When CuCd2InS4 (I-42m) is calculated with HSE, the ΔH_f is -0.7 eV/atom.
When V2ReCuAs2 (Imma) is calculated with PET-MAD-S 1.6 (machine-learned potential), the ΔH_f is -0.2 eV/atom.
When YRh2Ga3 (P6/mmm) is calculated with r²SCAN, the ΔH_f is -0.8 eV/atom.
When SrSb3 (C2/m, #12) is calculated with r²SCAN, the ΔH_f is -0.5 eV/atom.
When LaZrZnCd (I4/mmm, #139) is calculated with r2SCAN+SOC, the ΔH_f is -0.2 eV/atom.
When BaMg2Si2 (I4/mmm) is calculated with r²SCAN, the ΔH_f is -0.4 eV/atom.
We ran RPA@r2SCAN on TaPt3 (Pm-3m, #221) and found that its ΔH_f is -0.6 eV/atom.
We ran rev-vdW-DF2 on PbZnCd2Se2Te2 (Cm, #8) and found that its ΔH_f is -0.4 eV/atom.
We ran AM05 on Pt7Ag (Fm-3m, #225) and found that its ΔH_f is 0.0 eV/atom.
When Zr2SSe2Te (Pm) is calculated with BEEF-vdW, the ΔH_f is -1.3 eV/atom.
When Nb4GeSiN2 (P-6m2, #187) is calculated with SCAN (remark: doubtful: it includes the strain energy of another functional's geometry), the ΔH_f is -0.8 eV/atom.
We ran HSE on ZrMoSe3Te (P3m1) (remark: doubtful: it includes the strain energy of another functional's geometry) and found that its ΔH_f is -0.8 eV/atom.